DFT results

compound, space group, system, functional, remark, substitution energy [eV]
AlIn5N6, #156, "oxygen at the nitrogen position (O_{N}) (site 6 of 6), 1 of 18 replaced", DFT-PBEsol, doubtful, -2.40
Al2Ga4InSb7, #1, "magnesium at the aluminum position (Mg_{Al}) (site 2 of 2), 1 of 4 replaced", DFT-PBE, -, 0.20
w-BN, -, "sulfur at the nitrogen position (S_{N}), 1 of 36 replaced", MACE-MPA-0 (machine-learned potential), -, 6.64
SnSSe, #156, "nitrogen at the sulfur position (N_{S}) (site 2 of 3), 1 of 12 replaced", PET-OMat-S+D3(BJ) (machine-learned potential), -, 2.80
Al2YLaO6, #44, "scandium at the lanthanum position (Sc_{La}), 1 of 4 replaced", DFT (LDA), doubtful: it includes the strain energy of another functional's geometry, 0.92
Al2SrSi2, #164, "zinc at the aluminum position (Zn_{Al}), 1 of 12 replaced", PET-OMat-S (machine-learned potential), -, 0.37
PtSnSSe3, #156, "bismuth at the sulfur position (Bi_{S}), 1 of 4 replaced", vdW-DF-C09, doubtful: it includes the strain energy of another functional's geometry, 1.47
fluorite-type CoSi2, #225, "aluminum at the silicon position (Al_{Si}), 1 of 16 replaced", r2SCAN+rVV10+SOC, doubtful: it includes the strain energy of another functional's geometry, 0.28
rock-salt AgCl, Fm-3m, "Ni substituting for Ag, 1 in 16", SevenNet-0 (machine-learned potential), -, 0.53
LaMn2Si2, I4/mmm, "Ga substituting for Si, 1 in 10", DFT-PBE, -, 0.91
MoNbCN, #186, "boron at the carbon position (B_{C}), 1 of 8 replaced", DFT-PBE, -, 0.53
YNaS2, #166, "bismuth at the yttrium position (Bi_{Y}), 1 of 7 replaced", DFT (LDA), doubtful: it includes the strain energy of another functional's geometry, 4.63
GeSi3O8, C2, "Sn substituting for Si (site 1 of 2), 1 in 6", PET-OMat-S (machine-learned potential), -, 4.69
Ge3As4, #159, "oxygen at the arsenic position (O_{As}) (site 2 of 4), 1 of 16 replaced", DFT-PBE, doubtful: it includes the strain energy of another functional's geometry, -1.24
ZrSeF2, #123, "antimony at the zirconium position (Sb_{Zr}), 1 of 8 replaced", revPBE, doubtful: it includes the strain energy of another functional's geometry, 5.77
Sc2InAlN4, P2/m, "Ti substituting for Sc (site 1 of 2), under -0.5% of biaxial strain in the (001) plane (on the ordered crystal's own axes), 1 in 8", DFT-r2SCAN, doubtful: it includes the strain energy of another functional's geometry, 0.97
LiBeIrCu, F-43m, "Zn substituting for Cu, 1 in 8", DFT-r2SCAN, -, -0.32
Al2PAs, R3m, "Ga substituting for Al (next to 4 As), 1 in 16", revPBE+D3(BJ), doubtful: it includes the strain energy of another functional's geometry, 0.18
ZrHf2S3Se3, #156, "chlorine at the sulfur position (Cl_{S}) (site 3 of 3), 1 of 12 replaced", PET-OMat-S+D3(BJ) (machine-learned potential), -, -0.24
ThBaTe4, #12, "sulfur at the tellurium position (S_{Te}) (next to 1 Te), 1 of 24 replaced", DFT-PBEsol, -, -0.24
GaInPAs, #6, "antimony at the arsenic position (Sb_{As}) (site 2 of 3), 1 of 6 replaced", DFT-PBE, -, 0.47
Sn2ZnMgO6, #146, "aluminum at the zinc position (Al_{Zn}), 1 of 4 replaced", DFT-PBEsol, -, -2.33
LiInO, #123, "nitrogen at the oxygen position (N_{O}), 1 of 8 replaced", DFT-PBEsol, -, 4.25
Co3IrSi4, #146, "copper at the iridium position (Cu_{Ir}), 1 of 4 replaced", r2SCAN+rVV10, -, 1.56
alpha-Si3N4, -, "sulfur at the nitrogen position (S_{N}) (site 4 of 4), 1 of 16 replaced", DFT-PBEsol, -, 4.56
Ga2In2S3Se, #156, "chlorine at the sulfur position (Cl_{S}) (site 3 of 3), 1 of 12 replaced", DFT (LDA), doubtful: it includes the strain energy of another functional's geometry, 0.39
zincblende SiGe, -, "antimony at the silicon position (Sb_{Si}), 1 of 27 replaced", DFT-PBE, doubtful: it includes the strain energy of another functional's geometry, 0.92
Al2AgCo, #123, "copper at the silver position (Cu_{Ag}), (001) biaxial strain ε_∥ = -3% (ordered-cell indexing), 1 of 8 sublattice sites", DFT-PBEsol, -, -0.08
NbYO4, #13, "hydrogen at the oxygen position (H_{O}) (4-fold site), 1 of 16 replaced", DFT-PBE, -, 5.11
GaLi2PTe, #123, "germanium at the phosphorus position (Ge_{P}), 1 of 5 replaced", PW91, doubtful: it includes the strain energy of another functional's geometry, 1.08
γ-Zn11Ir2, -, "nickel at the iridium position (Ni_{Ir}), 1 of 4 replaced", PET-OMat-S (machine-learned potential), -, 0.27
hexagonal GeSb4Te7, P-3m1, "Pb substituting for Sb (site 2 of 2), 1 in 12", revTPSS, doubtful: it includes the strain energy of another functional's geometry, -0.31